Simulation summary

zero-bias junction of FE ZrO<sub>2</sub>(001) (Pca2_1) with Ti-terminated TiN(111) on both sides, 8 cation planes thick, rock-salt TiN strained to fit the film, abrupt single-domain model, polarization counted from cubic fluorite, with 1/2 O removed and 1/2 N added for each outermost cation at its top interface, polarized toward the top interface by RPBE on r2SCAN+rVV10 geometries (remark: not checked against measurements; a band edge is near the Fermi level in r2SCAN+rVV10, so carriers may spill into the film; electrons in the film probably pin an interface's barrier; a band edge is near the Fermi level in r2SCAN+rVV10, so carriers may spill into the film in the reference capacitor; electrons in the film probably pin an interface's barrier in the reference capacitor) => change in conduction band offset at the top electrode relative to the stoichiometric interface -0.07 eV
h-BN, C<sub>N</sub>–V<sub>N</sub> complex, at the measured lattice, charge +1, spin 1/2, about Cs symmetry, nucleus: B with 2 N at 1.43 to 1.44 Å and 1 C at 1.54 Å, 1.54 Å from the atom with the most spin by HSE06 => nuclear quadrupole coupling constant of ¹¹B 4.03 MHz, EFG asymmetry parameter η 0.09, local spin population from Voronoi analysis 0.027 electrons, net s-electron spin within the atom's projector augmented-wave sphere -0.003 electrons, spin-up minus spin-down p occupation in the atom's PAW sphere 0.001 electrons